Calculated properties

We ran DFT-r2SCAN on the lithium calcium platinum silicide LiCa2Pt4Si3 (#115) and found that its bulk resistivity times mean free path along the axis where the product is largest is 28.6 ×10⁻¹⁶ Ω m².